Simulation summary

We ran HSE06 (partly with r2SCAN force constants) + T-matrix and Boltzmann transport on S_O in α-gallium sesquioxide (R-3c, no. 167) (neutral, 1e20 defects/cm³, averaged over directions) (remark: the same calculation in r2SCAN missed its lab check) and found that its lattice thermal conductivity κL at 200 K is 20.8 W m-1 K-1, its lattice thermal conductivity κL at 400 K is 9.77 W m-1 K-1 and its lattice thermal conductivity κL at 600 K is 6.58 W m-1 K-1.
When a recoiling N atom in Si3N4 (β-Si3N4 structure, on a threefold axis, bonded to 3 Si, 182-atom cell at 0 K, kicked about 3° off the line of one of its bonds, towards that neighbour, 3° from pointing at a bonded neighbour, 87° from the c axis, on a line that passes 0.1 Å from the Si atom 1.7 Å ahead, one trajectory after a recoil of 51.4 eV) is calculated with r2SCAN molecular dynamics, the distance of the primary knock-on atom (PKA) from its initial position at 2.54 fs is 0.64 Å, the distance of the primary knock-on atom (PKA) from its initial position at 3.43 fs is 0.79 Å, the distance of the primary knock-on atom (PKA) from its initial position at 5.1 fs is 0.86 Å, the distance of the primary knock-on atom (PKA) from its initial position at 7.76 fs is 0.63 Å, the distance of the primary knock-on atom (PKA) from its initial position at 11.38 fs is 0.31 Å and the distance of the primary knock-on atom (PKA) from its initial position at 17.53 fs is 0.71 Å.
When RuCl4* → RuCl3* + Cl* over Al-terminated RuAl(100) in the presence of 2.8 CH3CH(CH2)CH3 per nm² (1.07 nm² cell) is calculated with harmonic transition-state theory on r2SCAN+rVV10//rev-vdW-DF2 (remark: the same calculation in rev-vdW-DF2 missed its lab check on clean surfaces' barriers; the layer rearranges into a higher form than its reference, and a lower one may exist; may be too fast, as any rise to the separated fragments isn't counted; may be bound too weakly, as this method favours another spin), the log₁₀ of the forward rate constant kf (s⁻¹) at 200 °C is 8.7, the log₁₀ of the forward rate constant kf (s⁻¹) at 300 °C is 9.5 and the log₁₀ of the forward rate constant kf (s⁻¹) at 400 °C is 10.0.
When Zn diffusion along the Σ17 (410)[001] symmetric tilt grain boundary in fcc Cu is calculated with PBEsol (remark: the same calculation in r2SCAN missed its lab check), the Q along [001] (formation + migration) is 0.67 eV and the Q along [1-40] (formation + migration) is 1.37 eV.
We ran r²SCAN on In on Al's site near the interface of Al2O3 on As-terminated In0.5Ga0.5As(001) (5.1 Å into the amorphous Al2O3 from interface 1, the upper As-terminated (001) face of In0.5Ga0.5As against Al2O3, at a site bonded to 5 O, Fermi level at the VBM of In0.5Ga0.5As, against tetragonal In and fcc Al) (remark: one site in one model; includes a wider rearrangement of the stack; not converged with the cell's size; not checked against measurements) and found that its E_form(q = -2) is 5.22 eV.
When a nearest-neighbor N_O–N_O pair in hexagonal lanthanum sesquioxide (charge +2, spin 1, on the O site with 6 La at a mean 2.73 Å and the O site with 4 La at a mean 2.39 Å, about Cs symmetry, nucleus: La with 6 O at 2.31 to 2.75 Å and 1 N at 2.70 Å, 2.7 Å from the atom with the most spin) is calculated with r2SCAN on HSE06 geometries (remark: the isotropic part lacks core polarization), the isotropic part of the ¹³⁹La hyperfine tensor is 33.7 MHz and the b(¹³⁹La) (A∥ = a_iso + 2b) is 7.17 MHz.
When the Ti_Ru + N_i defect complex in hexagonal elemental ruthenium (P6_3/mmc, no. 194) (96-site supercell) is calculated with RPBE on rescaled r2SCAN geometries (remark: not checked against measurements; only an order of magnitude, with no vibrational entropy), the equilibrium log₁₀[c_pair/(c1 c2)] in dilute solution at 100 °C (c1 and c2 for unpaired atoms, all concentrations per host atom) is 12.3 and the equilibrium log₁₀[c_pair/(c1 c2)] in dilute solution at 400 °C (c1 and c2 for unpaired atoms, all concentrations per host atom) is 7.1.
We ran HSE06-D3(BJ)//r2SCAN+rVV10 on the etch step (*Ge)SiBr3 + HF(g) → *GeH + SiBr3F(g) (HF breaking the last Si-Ge back bond) on Ge(111), with one H on each top Ge atom (1.25 nm² cell) (remark: not checked against measurements) and found that its initial-state adsorption energy Ead (negative for binding) is -0.20 eV, its reaction energy from separated reactants to separated products is -0.25 eV, its energy change on forming the adsorbed products from the separated reactants is -0.67 eV and its energy required to desorb the volatile reaction product is 0.42 eV.
When an O atom (bonded to 3 Ga; 2.49 Å from the defect) at an O vacancy with one H 2.0 Å away (charge -1; as H on metal; the missing O was bonded to 2 Ga and 2 Zn; the metals nearest to the vacant site are Ga at 1.5 Å, Zn at 1.6 Å, Ga at 2.0 Å, Zn at 2.7 Å and Zn at 2.8 Å) in amorphous Ga-Zn-O with Ga:Zn = 2:1 is calculated with r²SCAN (remark: not checked against measurements; a learned potential made the glass; metals trap two of the electrons; without the cell's charged background, about 0.2 eV higher per unit of positive charge; with the core hole its sign may differ), the initial-state O 1s core-level shift (CLS) from the mean O binding energy in the defect-free film is -0.53 eV and the defect-induced initial-state shift in the O 1s binding energy of the same atom is -0.15 eV.
When polar Pca2₁ ZrO2 containing Ga on 12.5% of cation sites together with compensating O-site vacancies on 3.12% of O sites (clamped to the polar phase's (001) plane at +2% biaxial strain, in its own lowest orientation, one quasi-random Zr28Ga4O62 cell) is calculated with r2SCAN+rVV10 (remark: not checked against measurements; the best-oriented polar phase is strongly distorted), the shortest pseudocubic lattice parameter is 4.987 Å, the pseudocubic lattice parameter bpc, with apc ≤ bpc ≤ cpc is 5.144 Å and the longest pseudocubic lattice constant is 5.367 Å.
When vacancy-assisted diffusion of substitutional carbon on oxygen sites in wurtzite beryllium monoxide (P6_3mc, no. 186) (path: the lowest for long-range travel within one plane, charge -2) is calculated with HSE06 (remark: a rival form or path lies close; not checked against measurements), the activation volume for migration (positive when the barrier increases with pressure) is 6.4 Å3, the biaxial strain sensitivity of the activation energy for migration, (001) plane, tension positive is -165 meV/%, the minimum strain derivative of the migration barrier over orientations, uniaxial stress along [100] (tensile strain positive) is -146 meV/% and the largest (most positive) strain coefficient of the migration energy among orientations, under uniaxial tension along [100] is 0 meV/%.
When the reaction SiC* → C* + Si* on Al/Co-terminated CoAl(110) is calculated with harmonic transition-state theory on rev-vdW-DF2 (remark: this method missed its lab check on barriers), the common logarithm of the rate constant of the back reaction in s⁻¹ per site, at 300 °C and unit coverages is 3.4.
When layered hexagonal (held flat) AlN with Zn on 25% of the cation sites and Sn on 25% of the cation sites (stress-free, one quasi-random Al24Zn12Sn12N48 cell) is calculated with r2SCAN+rVV10, the average AIM (Bader) charge of Al is 2.51 e, the average AIM (Bader) charge of Zn is 1.14 e, the average AIM (Bader) charge of Sn is 2.13 e and the average AIM (Bader) charge of N is -2.07 e.
When an interstitial O atom close to the interface between SiO2 and Si(001) (model no. 2) (5.7 Å into the amorphous SiO2 from interface 2, bonded to 1 O + 1 Si at charge 0, bonded to 2 Si at charge -2) is calculated with HSE06 (remark: one site in one model; this method missed its lab check), the 0/-2 trap level above the silicon valence band edge is 0.69 eV, the Ec − E(0/-2), Si is 0.44 eV, the Et − Ev (0/-2), a-SiO2 is 4.42 eV and the separation between the amorphous SiO2 conduction-band edge and the 0/-2 trap level, EC − Et is 3.06 eV.
We ran r2SCAN on r2SCAN+rVV10 geometries on a C atom (bonded to 2 H, C and Ga, and to Hf of the surface) of intact adsorbed GaEt3 on clean m-HfO2(001) (coverage 0.95 per nm²) (remark: the surface is metastable, as it has a lower form) and found that its ground-state q_Bader(C) is -0.51 e, its Bader charge of C with the core hole (hole charge included) is -1.25 e and its change in adsorbate Bader electron population from the ground state to the core-hole state (overestimates electron transfer) is 0.22.
We ran RPBE//rev-vdW-DF2 on AlH3/Pt(111) (remark: the same calculation in rev-vdW-DF2 missed its lab check on binding energies) and found that its adsorption free energy in the harmonic approximation at 200 °C and 10 Pa is -1.51 eV, its adsorption free energy in the harmonic approximation at 300 °C and 10 Pa is -1.27 eV and its adsorption free energy in the harmonic approximation at 400 °C and 10 Pa is -1.03 eV.
When a Zn atom (bonded to 5 O at 1.85 to 2.32 Å) in amorphous Ga-Zn oxide (Ga:Zn = 1:5) (defect-free, quenched sample 3) is calculated with LAK on r2SCAN geometries (remark: such values missed their lab check; a learned potential made the glass), the ⁶⁷Zn quadrupole coupling C_Q (eQV_zz/h) is -32.8 MHz.
We ran r2SCAN+rVV10 on NaCl-type ZnS with Ca substituting 41.7% of the cations (stress-free, one quasi-random Zn28Ca20S48 cell) and found that its average AIM (Bader) charge of Zn is 1.00 e, its average AIM (Bader) charge of Ca is 1.50 e and its average AIM (Bader) charge of S is -1.21 e.
We ran HSE06 + one-dimensional multiphonon theory on N_i in c-boron nitride (net spin 1 μB at charge 0 and 0 μB at charge -1) (remark: the carrier changes its orbital on the way; from an extrapolated curve; other routes probably dominate; such values missed their lab check badly, and real capture can be far faster) and found that its hole capture cross-section σp at room temperature via direct multiphonon emission, defect charge q = -1 before capture is 1.9e-22 cm², its hole capture cross-section σp at 150 K via direct multiphonon emission, defect charge q = -1 before capture is 3.1e-22 cm², its hole capture cross-section σp at 450 K via direct multiphonon emission, defect charge q = -1 before capture is 2.3e-22 cm², its Cp (300 K, direct multiphonon capture, defect charge q = -1 before capture) is 2.1e-15 cm³/s and its Ea(σp) near 300 K, q = -1 before capture is -0.01 eV.
When an ordered monolayer of the amine C18H39N (R-NH2 → RNH2*, R = octadecyl) on clean MgO(100) (4.55 molecules per nm², 2 per cell) is calculated with rev-vdW-DF2 (remark: this kind of calculation missed its lab check; such tilts were far too large), the average tail tilt angle from the surface normal is 39 degrees.
When the 12 non-hydroxyl O atoms (those within 4 Å of the defect) at interstitial H (charge +1; as a hydroxyl; nearest metals Ga at 2.4 Å, Ga at 2.4 Å, Ga at 3.0 Å, Ga at 3.1 Å and In at 3.4 Å) in amorphous In-Ga-O with In:Ga = 1:2 is calculated with r²SCAN (remark: not checked against measurements; a learned potential made the glass; without the cell's charged background, about 0.2 eV higher per unit of positive charge), the average defect-induced change in the initial-state O 1s binding energy of the same atoms is 0.16 eV.
When the F_O defect in a-In-Ga-Zn-O with a cation ratio of In:Ga:Zn = 1:1:2 (at an O site originally bonded to Zn at 1.97 Å, Zn at 2.07 Å, In at 2.13 Å, In at 2.29 Å) is calculated with HSE06 (relaxed in HSE06) (remark: a learned potential made the glass; not checked against measurements; one site in one model), the Fermi level, counted upwards from the conduction band minimum, at which the ion takes two electrons and parts into a neutral O vacancy and a distant ion (charge +1) is 0.52 eV.
We ran harmonic transition-state theory on r2SCAN+rVV10//rev-vdW-DF2 on the reaction CH3C(CH3)NC(CH3)NCH(CH2)CH2* → CH3C(CH2)NC(CH3)NCH(CH2)CH2* + H* on Al-terminated NiAl(100) (remark: the same calculation in rev-vdW-DF2 missed its lab check on barriers) and found that its log₁₀ of the forward rate constant kf (s⁻¹) at 200 °C is 0.8, its log₁₀ of the forward rate constant kf (s⁻¹) at 300 °C is 3.0, its log₁₀ of the forward rate constant kf (s⁻¹) at 400 °C is 4.6 and its common logarithm of the rate constant of the back reaction in s⁻¹ per site, at 300 °C and unit coverages is -1.2.
When an O atom (in CO2; bonded to C, and to Si of the surface) of reacted CO2 (inserted into a surface Si-Si bond) on fluorine-passivated Si(100)-2×1 surface with a single F on every dimer atom (coverage 0.85 per nm²) is calculated with HSE06 ΔSCF on r2SCAN+rVV10 geometries (remark: not checked against measurements; other products may be lower), the ΔBE(O 1s) vs. O bonded to C in CO2(g) is -3.03 eV.